{"compound": "Cu2SnS3", "space_group": "Cmc21, No. 36", "system": "(100) face, d_slab = 5.7 Å", "method": "HSE06", "computed band gap [eV]": 1.90}
{"compound": "CoSn4", "space_group": "Ccce, No. 68", "system": "(110) face, d_slab = 5.4 Å", "method": "HSEsol", "work function [eV]": 4.48}